Calculated properties

Compound  Symmetry  Method  Result
BaZn2O3  Immm  HSE06  calculated least direct gap 3.69 eV; calculated band gap with spin-orbit coupling 3.13 eV
NbTmCa2O6  #44  HSE06  birefringence at 193 nm on HSE06's bands 0.276; refractive index at 193 nm on HSE06's bands 2.61